the gas-phase dissociation FeOF2 → FeOF + F was studied in B2GP-PLYP-D3(BJ)//ωB97X-D3(BJ) (remark: not checked against measurements; the double hybrid and the other functionals disagree; spin-contaminated; an electronic state is unsure; a ground state's spin is unsure), where its D_0 equals 2.14 eV.
the splitting of a free ReF2 molecule into neutral ReF and F fragments was studied in CCSD(T)//ωB97X-D3(BJ) (remark: not checked against measurements; a ground state's spin is unsure), where its D_0 equals 5.33 eV.
the gas-phase dissociation Ni(CO)3(PMe3) → Ni(CO)3 + PMe3 was studied in B2GP-PLYP-D3(BJ)//ωB97X-D3(BJ) (remark: not checked against measurements), where its D_0 equals 2.03 eV.
bond scission in a free CH2(SiCl3)2 molecule to form SiCl3CH2 and SiCl3 (parent molecule: bis(trichlorosilyl)methane) was studied in r²SCAN-D4//ωB97X-D3(BJ) (remark: not checked against measurements), where its D_0 equals 3.59 eV.
the gas-phase dissociation ZrF(NMe2) → Zr(NMe2) + F was studied in ωB97M-V//ωB97X-D3(BJ) (remark: not checked against measurements; a ground state's spin is unsure), where its D_0 equals 6.60 eV.
Within ωB97M-V//ωB97X-D3(BJ), the gas-phase dissociation ZnMe(CH2Ph) → Zn(CH2Ph) + CH3 (remark: not checked against measurements) is found to have a D_0 of 3.09 eV.
Within PBE0-D3(BJ)//ωB97X-D3(BJ), the gas-phase dissociation SnMe3(OMe) → SnMe2(OMe) + CH3 (remark: not checked against measurements) is found to have a D_0 of 2.83 eV.
Within PBE0-D3(BJ)//ωB97X-D3(BJ), the gas-phase dissociation InMe(Me-amd) → In(Me-amd) + CH3 (Me-amd: N,N'-dimethylacetamidinato) (remark: not checked against measurements) is found to have a D_0 of 0.92 eV.
Within CCSD(T)//ωB97X-D3(BJ), the gas-phase dissociation SiI(OMe)2 → SiI(OMe) + OCH3 (remark: not checked against measurements) is found to have a D_0 of 2.96 eV.
Within B2GP-PLYP-D3(BJ)//ωB97X-D3(BJ), the splitting of a free HfCl4(CO) molecule into neutral HfCl3(CO) and Cl fragments (remark: not checked against measurements) is found to have a D_0 of 4.72 eV.
the gas-phase reaction (InCl3)2 → 2 InCl3 was studied in PBE0-D3(BJ)//ωB97X-D3(BJ) (remark: not checked against measurements), where its D_0 equals 1.28 eV.
the gas-phase dissociation n-C5H12 → CH3CHCH2CH2CH3 + H (parent molecule: pentane) was studied in CCSD(T)//ωB97X-D3(BJ) (remark: not checked against measurements), where its D_0 equals 4.19 eV.